crystal & symmetry & method & remark & enthalpy of mixing ΔH$_{mix}$ from the P4/mmm end members Sr$_2$HfTiO$_6$ and Sr$_2$ZrTiO$_6$ [meV/atom] \\
\hline
Hf1 O12 Sr4 Ti2 Zr1 & I4/mmm, no. 139 & LDA & doubtful: it includes the strain energy of another functional's geometry & 0.049 \\